low-density a-InGaZnO4 (ρ = 5.24 g/cm³), O atom (neighbours Ga at 1.87 Å (which has 4 O), Zn at 1.90 Å (4 O), Zn at 1.91 Å (4 O)), quenched structure 4, no defects by HSE06 ΔSCF on r2SCAN geometries (remark: not checked against measurements; a learned potential made the glass) -> core-level O 1s binding-energy shift (relative to its element's mean in the defect-free film) 0.08 eV